First-principles data

When NaSrYBr6 (space group P-31c) is calculated with r2SCAN+rVV10, the me* (DOS) is 6.0 m0, the effective conduction band density of states (300 K) is 3.7e+20 cm^-3, the E_CB2 − E_CB1 is 0.00 eV, the hole effective mass is 1.9 m0, the hole density-of-states effective mass is 2.3 m0 and the valence band effective density of states Nv at 300 K is 8.8e+19 cm^-3.
We ran r²SCAN on GdTiO3Cl (space group C2/m) and found that its me* (DOS) is 9.6 m0, its effective conduction band density of states (300 K) is 7.5e+20 cm^-3, its separation between the lowest conduction band and the next one of the same spin is 0.17 eV, its hole effective mass is 4.7 m0, its hole density-of-states effective mass is 8.0 m0 and its valence band effective density of states Nv at 300 K is 5.7e+20 cm^-3.
We ran r2SCAN+rVV10 on Ba11InAs9 (space group Iba2) and found that its me* (DOS) is 3.2 m0, its effective conduction band density of states (300 K) is 1.4e+20 cm^-3, its E_CB2 − E_CB1 is 0.00 eV, its hole effective mass is 0.58 m0, its hole density-of-states effective mass is 0.56 m0 and its valence band effective density of states Nv at 300 K is 1.1e+19 cm^-3.
When CdFe2I8 (space group C2/m) is calculated with r2SCAN+U+rVV10, the me* (DOS) is 3.6 m0, the effective conduction band density of states (300 K) is 1.7e+20 cm^-3, the separation between the lowest conduction band and the next one of the same spin is 0.03 eV, the hole effective mass is 3.0 m0, the hole density-of-states effective mass is 3.9 m0 and the valence band effective density of states Nv at 300 K is 2e+20 cm^-3.
We ran r2SCAN+U on RaSr3Co4O12 (space group P1) and found that its me* (DOS) is 10 m0, its effective conduction band density of states (300 K) is 8e+20 cm^-3, its separation between the lowest conduction band and the next one of the same spin is 0.01 eV, its hole effective mass is 5.5 m0, its hole density-of-states effective mass is 4.1 m0 and its valence band effective density of states Nv at 300 K is 2.1e+20 cm^-3.
When Rb3Ce2ScSe6 (space group C2/m) is calculated with r2SCAN+rVV10, the me* (DOS) is 1.8 m0, the effective conduction band density of states (300 K) is 5.9e+19 cm^-3, the separation between the lowest conduction band and the next one of the same spin is 0.09 eV, the hole density-of-states effective mass is 32 m0, the valence band effective density of states Nv at 300 K is 4.6e+21 cm^-3 and the spacing between the uppermost valence band and the next one of like spin is 1.47 eV.
When LiMnAlO4 (space group Imma) is calculated with r2SCAN+U, the me* (DOS) is 2.7 m0, the effective conduction band density of states (300 K) is 1.1e+20 cm^-3, the separation between the lowest conduction band and the next one of the same spin is 0.00 eV, the hole effective mass is 4.1 m0, the hole density-of-states effective mass is 8.9 m0 and the valence band effective density of states Nv at 300 K is 6.7e+20 cm^-3.
We ran r2SCAN+rVV10 on Cs3Zr7BCl20 (space group R-3c) and found that its me* (DOS) is 13 m0, its effective conduction band density of states (300 K) is 1.2e+21 cm^-3, its E_CB2 − E_CB1 is 0.00 eV, its hole effective mass is 7.7 m0, its hole density-of-states effective mass is 6.7 m0 and its valence band effective density of states Nv at 300 K is 4.4e+20 cm^-3.